Computed values

We ran DFT (PBEsol) on a film, in (010) orientation, of Au₄AgSn (~13 Å thick, indexed on the ordered crystal's axes, outermost Au replaced by Co) and found that its magnetic moment is 0.31 μB/atom.
When a (001)-oriented Ti₈In surface (I4/mmm) (7.8 Å slab) is calculated with HSE06 hybrid DFT, the work function is 3.73 eV.
We ran HSE06 hybrid DFT on the (101) surface of Pd3ZnIn2 (P4/mmm) (9.0 Å film) and found that its work function is 4.17 eV.
We ran PBEsol+DMFT on Ca2CuO3 (Immm) and found that its largest lasting moment of a d shell in the paramagnet is 0.750 μB and its largest instantaneous moment of a d shell is 0.906 μB.
When a film, in (101) orientation, of Sr₂YCu₃O₆ (~11 Å thick, indexed on the ordered crystal's axes, outermost Cu replaced by Ag) is calculated with HSE06 hybrid DFT (remark: doubtful), the work function is 3.91 eV.
When a (112̄0)-oriented SrMgCu₂Ga₂ surface (P3̄m1) (6.4 Å slab) is calculated with optB88-vdW, the work function is 4.01 eV.
We ran r2SCAN+SOC on Zn substituting for Al (site 1 of 7) in MoAl4 (Cm) (1 in 24) and found that its density of states within about 0.4 eV of the Fermi level is 0.377 states/eV per atom.
When the point defect V_Sn[0] in Ba₄SrSn₃O₁₂ (Im3̄m) (40 atoms per supercell, pure elements as reference) is calculated with SevenNet-0 (machine-learned potential), the formation energy is 10.52 eV.
When the point defect Pt_Zn in zincblende zinc telluride (on 1 of 16 sublattice sites) is calculated with GAM (remark: doubtful), the substitution energy is 1.47 eV.
We ran HSE06 hybrid DFT on RuIrCuAl (P4mm) and found that its density of states within about 0.2 eV of the Fermi level is 0.552 states/eV per atom and its mean Fermi velocity is 3.769 10⁵ m/s.
When the point defect Ag_Na[0] (site 1 of 2) in Na₂ScAgF₆ (R3) (30 atoms per supercell, pure elements as reference) is calculated with r2SCAN+D3(BJ)-ATM (remark: doubtful: it includes the strain energy of another functional's geometry), the formation energy is 3.98 eV.
When the point defect Ru_Ti in tetragonal lead titanate (P4mm) (on 1 of 8 sublattice sites) is calculated with optB86b-vdW (remark: doubtful: it includes the strain energy of another functional's geometry), the substitution energy is 7.11 eV.
We ran EV93 on a (311) slab of ThS₂ (thorium disulfide) (Fm3̄m) (11.9 Å slab) and found that its calculated band gap is 2.46 eV.
We ran r2SCAN meta-GGA on a (001)-oriented Zr₈CN₂ surface (C2/m) (14.6 Å slab) and found that its surface energy is 1.63 J/m2.
When ZnTiO3 (Cmc21) is calculated with r2SCAN+rVV10, the volume is 10.4 Å³/atom.
We ran r2SCAN+rVV10 on Ti₄FeNi (Cmmm) and found that its density of states within about 0.2 eV of the Fermi level is 0.994 states/eV per atom.
When the point defect V_Cu[0] (site 3 of 5) in NiCu₅ (Amm2) (periodic cell with 36 atoms) is calculated with r2SCAN meta-GGA, the density of states within about 0.4 eV of the Fermi level is 0.501 states/eV per atom.
When the point defect Vac_B[0] (4-fold site) in VB₃ (R3̄m) (in the vanadium-rich limit, using a cell of 32 atoms) is calculated with HSE06 hybrid DFT (remark: doubtful: it includes the strain energy of another functional's geometry), the formation energy is 1.64 eV.
We ran r2SCAN meta-GGA on the point defect H_O in α-lithium oxide (on 1 of 16 sublattice sites) and found that its substitution energy is 8.05 eV.
When a (001)-oriented MgSe₂ surface (C2/m) (9.7 Å slab) is calculated with r2SCAN meta-GGA (remark: doubtful), the surface energy is 0.42 J/m2.
When the point defect Y_Sc in ScRhIn₅ (P4/mmm) (on 1 of 4 sublattice sites) is calculated with r2SCAN meta-GGA, the substitution energy is -0.53 eV.
We ran DFT (PBEsol) on a (001)-oriented MoPt₂ surface (Immm) (12.4 Å slab) and found that its density of states within about 0.2 eV of the Fermi level is 0.839 states/eV per atom.
We ran HSE06 hybrid DFT on BaCa₃Zn₂N₂Sb₂ (Pm) and found that its energy of mixing from Ca2ZnNSb and Ba2ZnNSb in the P21/m structure is 9.815 meV/atom.
When a (010)-oriented TiCo surface (Pnma) (8.1 Å slab) is calculated with r2SCAN meta-GGA, the density of states within about 0.2 eV of the Fermi level is 0.750 states/eV per atom.
When BaZrP2 (R-3m) is calculated with DFT (PBEsol), the elastic Debye temperature is 341.5 K.
When the point defect Mn_Hf in cubic hafnium(IV) nitride (I4̄3d) (doped with 4.17% manganese) is calculated with r2SCAN meta-GGA (remark: doubtful: the cell isn't fully relaxed), the net spin moment of the cell is 3.221 μB and the largest spin moment on one atom is 3.374 μB.
When Fe4Co5Al3 (Imm2) is calculated with DFT (PBEsol), the density of states within about 0.4 eV of the Fermi level is 0.515 states/eV per atom, the spin polarisation near the Fermi level is 4.49 %, the shear modulus (Hill average) is 103.2 GPa, the Young's modulus (Hill average) is 266.2 GPa, the highest zone-centre vibration of the computed cell is 379.3 cm⁻¹ and the largest spin moment on one atom is 2.662 μB.
When a (110)-oriented Sc₅Co₄Pd surface (P4/mmm) (8.7 Å slab) is calculated with r2SCAN+rVV10, the surface energy is 2.02 J/m2.
When the point defect C_N (next to 3 Cr and 3 Nb) in Cr₂NbMoN₄ (P3m1) (on 1 of 16 sublattice sites) is calculated with BEEF-vdW, the substitution energy is 0.90 eV.
We ran r2SCAN meta-GGA on the point defect V_P[0] (site 3 of 6) in In₄Ga₃P₆As (Cm) (periodic cell with 42 atoms) and found that its calculated gap between filled and empty levels is 0.000 eV.
We ran HSE06 hybrid DFT on Fr₂NiH₃F (Fmm2) and found that its mean distance from F to its nearest neighbour is 1.922 Å.
We ran DFT-LDA on the point defect Te_I (next to 5 Na and 1 Tl) in Na₃TlI₄ (Cmmm) (doped with 12.5% tellurium) (remark: doubtful: the moment doesn't fit the electron count, so bands are partly filled on this k-mesh) and found that its net spin moment of the cell is 0.668 μB and its largest spin moment on one atom is 0.156 μB.